Computed values

diamond cubic Si [Fd-3m], Ir on Si's site, charge -1 by r2SCAN (remark: such values missed their lab check; one k-point can split like atoms by about 0.3 eV; the frozen core may make Si's shifts 10 to 20% too large) → Si 2p binding energy shift from the defect-free crystal in the initial-state approximation, for one atom 2.3 Å from the defect centre (lower value of 2 site types at this distance) -0.98 eV, initial-state Si 2p core-level binding energy shift relative to the pristine crystal, averaged over 3 atoms at 2.3 Å from the defect center (higher value of 2 inequivalent site types at that distance) -0.29 eV, Si 2p binding-energy shift from the defect-free crystal in the initial-state approximation (average of 3 atoms 3.7 Å from the defect center) -0.37 eV, Si 2p binding-energy shift from the defect-free crystal in the initial-state approximation (average of 6 atoms 3.8 Å from the defect center) -0.25 eV, Si 2p binding-energy shift from the defect-free crystal in the initial-state approximation (average of 3 atoms 4.1 Å from the defect center) -0.46 eV
β-Si3N4, N interstitial (N(i)), charge -3 by r2SCAN (remark: such values missed their lab check; the frozen core may make Si's shifts 10 to 20% too large) → Si 2p binding-energy shift from the defect-free crystal in the initial-state approximation (average of 3 atoms 1.7 Å from the defect center) -1.36 eV, Si 2p binding-energy shift from the defect-free crystal in the initial-state approximation (average of 3 atoms 3.2 Å from the defect center) -1.19 eV, Si 2p binding-energy shift from the defect-free crystal in the initial-state approximation (average of 3 atoms 5.2 Å from the defect center) -1.77 eV